First-principles data

HSEsol run on Fr3HF2 (P-3m1) finished: lowest zone-center optical phonon frequency (negative if imaginary) = 28.47 cm⁻¹
rev-vdW-DF2 run on α-cristobalite GeO2 (P41212) finished: lowest zone-center optical phonon frequency (negative if imaginary) = 88.31 cm⁻¹
SevenNet-l3i5 (machine-learned potential) run on Au4Ag3InCo2 (Amm2) (remark: not the ground state) finished: lowest zone-center optical phonon frequency (negative if imaginary) = -35.87 cm⁻¹
DFT (PBEsol) run on InRu4Lu5 (P4/mmm) finished: lowest zone-center optical phonon frequency (negative if imaginary) = 38.02 cm⁻¹
PET-OMat-S (machine-learned potential) run on hcp tantalum metal finished: lowest zone-center optical phonon frequency (negative if imaginary) = -68.68 cm⁻¹
vdW-DF-cx run on ZnMoO4 (zinc molybdate) (I41/a) finished: lowest zone-center optical phonon frequency (negative if imaginary) = 46.75 cm⁻¹
DFT (PBEsol) run on RbBaRhF6 (F-43m) finished: lowest zone-center optical phonon frequency (negative if imaginary) = 24.71 cm⁻¹, direction-averaged optical dielectric constant = 2.670, directionally averaged long-wavelength refractive index = 1.634, extraordinary minus ordinary refractive index = 0.000
DFT (PBEsol) run on ScCdSbS (R3m) finished: lowest zone-center optical phonon frequency (negative if imaginary) = 25.87 cm⁻¹